Computed values

Calculations on CuIn5Te8 (P-42m, tetragonal) with r2SCAN+rVV10 yield a splitting of the top two valence bands of 0.00 eV.
With r2SCAN+rVV10, we obtain for C19H16N2O (P-1, triclinic) a splitting of the top two valence bands of 0.08 eV.
With r2SCAN+rVV10, we obtain for RaHoAgS3 (C2/m, monoclinic) a splitting of the top two valence bands of 0.44 eV.
Calculations on PbFCl-type terbium oxychloride with r2SCAN meta-GGA yield a splitting of the top two valence bands of 0.00 eV.